Ca₂N₂Sr in No. 164; PET-MAD-S 1.6 (machine-learned potential); bulk modulus 67 GPa
B₂Ni₃Y in No. 191; DFT (PBEsol); bulk modulus 204 GPa
NaCl-type SbSc; SevenNet-0 (machine-learned potential); bulk modulus 53 GPa [observed: bulk modulus = 58 GPa]
GeNi₉Pt₂ in No. 139, I4/mmm order with 67% unlike pairs; SevenNet-l3i5 (machine-learned potential); bulk modulus 206 GPa
GaSe₈Ti₃V in No. 160; PET-OMat-S (machine-learned potential); bulk modulus 48 GPa
BGa₅P₄Sb₂ in No. 25; PET-OMat-S (machine-learned potential); bulk modulus 65 GPa
LaTlSeTe in P-6m2, on the lattice of YTlSeTe; DFT (PBEsol); bulk modulus 53 GPa
ZrTi3Te8 in R-3m; r2SCAN+D3(BJ); bulk modulus 28 GPa
CdLa₂Li₅Y₄ in No. 139; SevenNet-l3i5 (machine-learned potential); bulk modulus 33 GPa
GeTiY in No. 129; hybrid DFT (HSE06); bulk modulus 94 GPa
CaAgPb2 in P4/nmm; DFT (LDA); bulk modulus 53 GPa
As₂In₅N₃ in No. 5; DFT (PBEsol); bulk modulus 92 GPa